DFT results

* SnGeS2TeSe, sheet: PBE+D3(BJ) (remark: doubtful: it includes the strain energy of another functional's geometry) mixing enthalpy ΔH_mix with respect to SnGeS2Se2 and SnGeS2Te2 in the same 2D structure 9.268 meV/atom